When the reaction Ru(acac)2(CO)2(g) + 5 O2(g) → Ru(s) + 4 CO2(g) + 8 CO(g) + 7 H2(g) (acac: acetylacetonate) is calculated with ωB97M(2) with measured sublimation enthalpies (remark: the same calculation in ωB97M-V missed its lab check), the reaction enthalpy at 298 K is -13.30 eV. When bare rutile GeO2(110) with atomic N adsorbed (0.93/nm² coverage) is calculated with r²SCAN+rVV10 (remark: not checked against measurements; depends on the slab's thickness), the adsorption energy (negative if bound) is -1.11 eV and the adsorption energy (against half a free N2 molecule) is 3.69 eV. When the reaction ScCp3* → ScCp2* + (Cp)* on Al/Sc-terminated Al3Sc(111) precovered with 15.3 Al per nm² (cell cross-section 2.03 nm^2) is calculated with r²SCAN+rVV10//rev-vdW-DF2 (remark: the same calculation in rev-vdW-DF2 missed its lab check on clean surfaces' barriers; the surface itself rearranges; the layer rearranges into a higher form than its reference, and a lower one may exist; only an estimate, as no saddle converged), the activation barrier from the adsorbed reactant is 0.60 eV and the energy of the transition state relative to the gas-phase reactant is -0.34 eV. When the reaction H2S → SH* + H* (dissociative adsorption) on bare InP film surface, (110) orientation (periodic surface cell, 1.47 nm²) is calculated with r²SCAN+rVV10, the H-P distance at the transition state (a bond that the reaction forms) is 1.65 Å, the S-In distance at the transition state (a bond that the reaction forms) is 2.60 Å, the H-S distance at the transition state (a bond that the reaction breaks) is 1.81 Å and the lower bound on the transition state's imaginary frequency is 806 cm-1. When the reaction SiH3CH3(g) → SiH3* + CH3* (dissociative adsorption) at the two atoms of one dimer (bare Ge and bare Ge) on otherwise Cl-covered Ge(001)-2×1 (2.56 nm² cell) is calculated with HSE06-D3(BJ)//r²SCAN+rVV10 with a ωB97M-V cluster correction (remark: not checked against measurements), the adsorption energy before reaction (negative if bound) is -0.99 eV and the reaction energy (from the separated reactants to the product) is -1.87 eV. We ran r²SCAN on HSE06 geometries on a silicon-for-indium substitution next to a molybdenum-for-indium substitution (SiIn–MoIn) in c-In2O3 (charge +2, spin 1, on the In site with 6 O at a mean 2.19 Å and the In site with 6 O at a mean 2.19 Å, about C1 symmetry, nucleus: In with 6 O at 2.15 to 2.37 Å, 3.3 Å from the atom with the most spin) and found that its quadrupole coupling eQVzz/h of ¹¹⁵In is 192 MHz and its net spin on the atom (in its Voronoi cell) is 0.017 electrons. When a beryllium-for-carbon substitution (BeC) in 4H-SiC (4H polytype, charge +2, on the C site with 4 Si at 1.89 Å, atom: Be with 3 C at 1.83 to 1.84 Å and 6 Si at 2.20 to 2.44 Å, part of the defect) is calculated with HSE06 ΔSCF on r²SCAN geometries (remark: such values missed their lab check, which had only other elements), the core-level Be 1s binding-energy shift (relative to Be on Si's site at charge -2) is 3.74 eV. When the nickel interstitial next to an aluminum substitutional (Ni_i–Al_Si) in c-Si (N↑ − N↓ equivalent to 1 μB at q = 0 and 0 μB at q = -1) is calculated with HSE06 + one-dimensional multiphonon theory (remark: other routes probably dominate; depends on where the coupling is taken; such values missed their lab check badly, and real capture can be far faster), the direct multiphonon capture cross-section at 300 K (electron capture at charge 0) is 5.5e-21 cm², the direct multiphonon capture cross-section at 150 K (electron capture at charge 0) is 2.1e-23 cm², the direct multiphonon capture cross-section at 450 K (electron capture at charge 0) is 1.1e-19 cm², the direct multiphonon capture coefficient at 300 K (electron capture at charge 0) is 1.1e-13 cm³/s and the activation energy of the capture cross-section near 300 K (electron capture at charge 0) is 0.20 eV. We ran HSE06 hybrid DFT on interstitial oxygen near the interface between amorphous HfO2 and the underlying amorphous InGa3Zn2O8 (4.1 Å inward from interface 2 in amorphous HfO2, bonded to 2 Hf + 1 O at q = 0 and to 5 Hf at q = -2, Fermi level at a-InGa3Zn2O8 VBM, chemical potentials from O2 molecules) (remark: one site in one model; not converged with the cell's size; its depth differs with its charge; not checked against measurements) and found that its formation energy (charge -2) is 4.86 eV. When an O atom (bonded to 3 In and 1 Zn; 3.34 Å from the defect) at an O vacancy with one H 3.6 Å away (charge -1; as H on metal; the missing O was bonded to 3 In and 1 Ga; the metals nearest to the vacant site are Zn at 1.5 Å, Ga at 1.6 Å, In at 2.5 Å, Zn at 2.8 Å and Zn at 3.5 Å) in amorphous In-Ga-Zn-O (In:Ga:Zn = 3:1:2) is calculated with r2SCAN meta-GGA (remark: not checked against measurements; a learned potential made the glass; it may ionize in a larger cell; metals trap two of the electrons, and in HSE06 such forms are almost never as stable as charge +1; without the cell's charged background, about 0.2 eV higher per unit of positive charge; with the core hole its sign may differ), the initial-state O 1s binding-energy shift (relative to its element's mean in the defect-free film) is -0.04 eV and the initial-state O 1s binding-energy shift (relative to the same atom without the defect) is -0.26 eV. When a magnesium-for-tin substitution (MgSn) in tetragonal rutile SnO2 (N↑ − N↓ equivalent to 2 μB at q = 0 and 1 μB at q = -1) is calculated with DD-r²SCAN (remark: such values missed their lab check), the emission width at 0 K (electron capture at charge 0) is 0.55 eV. When an O atom (bonded to 2 In and 2 Zn at 1.90 to 2.23 Å) in amorphous In-Ga-Zn-O (In:Ga:Zn = 2:3:1) (pristine structure from quench run 3) is calculated with HSE06 on r²SCAN geometries (remark: such values missed their lab check; a learned potential made the glass), the quadrupole coupling C_Q of ¹⁷O is 1.31 MHz.